Calculations on Ni3PtSi2 (P-6m2, #187) (at 1.5 GPa) with HSE06 yield a calculated bandgap energy of 0.00 eV.
Calculations on Pd2CuIn (Fm-3m) with HSE06 (remark: doubtful: it includes the strain energy of another functional's geometry) yield a formation energy per atom of -0.57 eV per atom.
Calculations on BiSeCl (P21/m) with LDA yield a cell volume per atom of 27.8 Å³ per atom.
With r2SCAN, we obtain for ilmenite-type CuVO3 (R-3) (+4.5% uniaxial strain along [0001]) (remark: doubtful) an energy relative to the unstrained structure of 9.410 meV/atom.
Calculations on Mg2SnSiN4 (I-42m) (+0.5% uniaxial strain along [001]) with vdW-DF2 yield an E_onset (α = 10 μm⁻¹) of 3.474 eV, an optical reflectance for 589 nm light of 18.58 %, a n(589 nm) of 2.514, an imaginary part of the refractive index at 589 nm of 0.051, a n(193 nm) of 2.350 and an imaginary part of the refractive index at 193 nm of 0.965.
With r2SCAN+SOC, we obtain for MoNbPt2Si6W (P1, #1) (ordered P1 structure with 0% unlike-atom pairs) (remark: doubtful: it includes the strain energy of another functional's geometry) a formation energy per atom of -0.27 eV per atom.
With HSE06, we obtain for Al2LaLuO6 (P-3m1, #164) (at 5 GPa) a volumetric strain of -2.688 %.
With HSEsol, we obtain for CoPd2Pt (Pmmm, #47) a DOS within ~0.2 eV of E_F of 0.462 states/eV per atom, a degree of spin polarisation around E_F of -42.90 % and a maximum local spin moment of 2.501 μ_B.
With PBEsol, we obtain for Ir4NiRh5 (P4/mmm, #123) (ε_[001] = -1.5%, uniaxial) a DOS within ~0.2 eV of E_F of 1.222 states/eV per atom, an energy relative to the unstrained structure of 3.238 meV/atom and a uniaxial stress (tension positive) of -5.086 GPa.
With HSE06, we obtain for Hg2SSe5Zn4 (Cm, #8) a ρ_calc of 6.144 g/cm³, a mean nearest-neighbor separation of 2.463 angstrom, a unit cell dimension a of 13.62 angstrom, a unit-cell parameter b of 4.101 angstrom, a c-axis lattice parameter of 11.68 angstrom and a lattice angle β of the conventional cell of 115.4 °.
With HSE06+D3, we obtain for Bi3SbSe2Te4 (Pm, #6) a calculated min. direct gap of 0.574 eV.
Calculations on AuSb3Sn2 (Cm, #8) (ordered Cm structure) with r2SCAN+D3(BJ) yield a DOS within ~0.4 eV of E_F of 0.254 states/eV per atom.
With GAM, we obtain for Ga3InP4 (P3m1, #156) (under biaxial strain of -3% in the (10-10) plane, other dimensions fixed) a harmonic mean of the directional hole effective masses of 0.391 mₑ.
Calculations on C14H12N2S4 (P-1, #2) with rVV10 yield a cell volume per atom of 11.0 Å³ per atom.
Calculations on CuIn2Yb (Cmcm, #63) with r2SCAN yield a cell volume per atom of 21.5 Å³ per atom.
Calculations on V2Nb2S5Se3 (Pm) (spins alternating (001) planes) with HSE06+D3(BJ) yield a maximum local spin moment of 1.672 μ_B.